Computed values

Within HSE06 (relaxed in HSE06), self-trapped holes (a peroxide at charge +2) in amorphous In-Ga-Zn oxide (In:Ga:Zn = 1:2:1) (on atoms within a few Å of an O site at the top of the valence band, originally bonded to Ga at 1.88 Å, Zn at 1.95 Å, Zn at 2.00 Å, Zn at 2.08 Å) (remark: a learned potential made the glass; not checked against measurements, and a related check on crystals missed; one site in one model) is found to have a (2+/0) transition level below the conduction band of 1.70 eV and a (2+/0) transition level above the valence band of 1.04 eV.

Ni on Si's site in 4H-SiC (space group P63mc) (4H polytype, hexagonal (h) Si site, charge -1, 3 unpaired electrons, no free-carrier scattering, 1e20 defects/cm³, averaged over directions) was studied in PBEsol (partly with r2SCAN force constants) + T-matrix and Boltzmann transport (remark: the same calculation in r2SCAN missed its lab check on dopants that give free carriers; leaves out scattering by the defect's spin or reorientation; from a small supercell, whose images affect the defect strongly), where its phonon thermal conductivity at 300 K with the defect's mass mismatch but unchanged force constants equals 265 W/m-K.